Simulation summary

tetragonal Pt4AgCuIn2 in P4/mmm, No. 123 was studied in revTPSS (remark: doubtful: it includes the strain energy of another functional's geometry), where its formation energy equals -0.35 eV per atom.
Within PET-OMat-S (machine-learned potential), trigonal NiCo2Si6 in P-3m1, No. 164 is found to have a formation energy of -0.44 eV per atom.
Within r2SCAN+D3(BJ), rhombohedral ordered InTe0.5Se0.5 in R3m, No. 160 is found to have a formation energy of -0.54 eV per atom.
Within PBE+D3(BJ), NbWSe3Te in P3m1 is found to have a formation energy of -0.57 eV per atom.
PbHf3Se8 in Cmmm was studied in r2SCAN (remark: doubtful: it includes the strain energy of another functional's geometry), where its formation energy equals -1.07 eV per atom.
rhombohedral ordered Mg0.5Zn0.5Sn0.5Ge0.5O3 in R3, No. 146 was studied in PBEsol, where its formation energy equals -1.93 eV per atom.
trigonal Ba2TiMoS6 in P-3m1, No. 164 was studied in MACE-MPA-0 (machine-learned potential), where its formation energy equals -1.42 eV per atom.
rhombohedral ordered KTa0.5Nb0.5O3 in R3m, No. 160 was studied in AM05 (remark: doubtful: it includes the strain energy of another functional's geometry), where its formation energy equals -2.55 eV per atom.
Mg4TiSnO8 in P2/m was studied in PBEsol, where its formation energy equals -2.64 eV per atom.
cubic Ge3N4 in I-43d, No. 220 was studied in MACE-MPA-0+D3(BJ) (machine-learned potential), where its formation energy equals -0.15 eV per atom. In experiments on Ge3N4 (phase not stated), the formation enthalpy is -65.3 kJ/mol, or -0.0967 eV/atom (298 K).
orthorhombic Cs2MnS2 in Ibam, No. 72 was studied in PBEsol (remark: doubtful: it includes the strain energy of another functional's geometry), where its formation energy equals -0.94 eV per atom.
trigonal CaCd2PSb in P3m1, No. 156 was studied in PBEsol, where its formation energy equals -0.48 eV per atom.
hexagonal ordered ZnBr1.5I0.5 in P-6m2, No. 187 was studied in LDA, where its formation energy equals -0.77 eV per atom.
Within PET-OMat-S (machine-learned potential), Fe5Pt2Ni3 in P2/m is found to have a formation energy of -0.11 eV per atom.
trigonal HfMoN2 in P-3m1, No. 164 was studied in PET-OMat-S (machine-learned potential), where its formation energy equals -0.89 eV per atom.
Within PBE, orthorhombic ordered Mg0.5Zn0.5O in Cmmm, No. 65 (initial structure: Cmmm, form 1) is found to have a formation energy of -2.03 eV per atom.
orthorhombic Fe3Ni2 in Immm, No. 71 was studied in PBE, where its formation energy equals 0.00 eV per atom.
Within r2SCAN+rVV10, hexagonal B2NSb in P-6m2, No. 187 is found to have a formation energy of 1.61 eV per atom.
Within rSCAN, orthorhombic ordered Ba1.5Sr0.5TiO4 in Amm2, No. 38 (remark: doubtful: it includes the strain energy of another functional's geometry) is found to have a formation energy of -3.24 eV per atom.
monoclinic ordered W0.25Mo0.75Se2 in Pm, No. 6 was studied in r2SCAN+rVV10 (remark: doubtful: it includes the strain energy of another functional's geometry), where its formation energy equals -0.61 eV per atom.
Within MACE-MPA-0 (machine-learned potential), trigonal ordered MgS0.875Se0.125 in P3m1, No. 156 is found to have a formation energy of -1.40 eV per atom.
rhombohedral ordered Hf0.2Zr0.8N in R-3m, No. 166 was studied in PET-OMat-S (machine-learned potential), where its formation energy equals -1.82 eV per atom.
trigonal ordered SrBr0.5I1.5 in P3m1, No. 156 was studied in BLYP+D3, where its formation energy equals -2.38 eV per atom.
orthorhombic ordered Sn0.5Si0.25Ge0.25O2 in Pmmm, No. 47 was studied in LAK (remark: doubtful: it includes the strain energy of another functional's geometry), where its formation energy equals -2.08 eV per atom.
Within TPSS, rhombohedral TaNbCSi in R3m, No. 160 (remark: doubtful: it includes the strain energy of another functional's geometry) is found to have a formation energy of -0.45 eV per atom.
Within PET-OMAD-S (machine-learned potential), hexagonal HfNbN2 in P-6m2, No. 187 is found to have a formation energy of -1.61 eV per atom.
Within r2SCAN, orthorhombic V2H in C222, No. 21 is found to have a formation energy of -0.19 eV per atom.
orthorhombic Ni3Sb in Pmmn, No. 59 was studied in PBE, where its formation energy equals -0.15 eV per atom. When Ni3Sb (Pmmn) is measured, the formation enthalpy is -75.3 kJ/mol (δ).
Within PBEsol, orthorhombic ordered Cd1.5Zn1.5CS in Cmm2, No. 35 (remark: doubtful: it includes the strain energy of another functional's geometry) is found to have a formation energy of 0.35 eV per atom.
orthorhombic Ti2NbMoAl12 in Pmmm, No. 47 was studied in PBE (remark: doubtful: it includes the strain energy of another functional's geometry), where its formation energy equals -0.39 eV per atom.
tetragonal Pd2NCl in P42, No. 77 was studied in r2SCAN+rVV10 (remark: doubtful: it includes the strain energy of another functional's geometry), where its formation energy equals 0.29 eV per atom.
Within optB88-vdW, YAlO3 in R-3c (started as R3c) is found to have a formation energy of -3.69 eV per atom. In the lab, YAlO3 (perovskite, Pnma) shows a formation enthalpy of -1813.4 kJ/mol, or -3.7589 eV/atom (298 K).